When ZnSnP2 [Fdd2] is calculated with r²SCAN, the atomic volume is 22.6 Å^3/atom.
When the (11$\bar{2}$0) surface of AlGaPSb [P3m1, #156] (slab thickness = 8.2 Å) is calculated with PBE+D3(BJ) (remark: doubtful: it includes the strain energy of another functional's geometry), the surface energy σ is 0.62 J m⁻².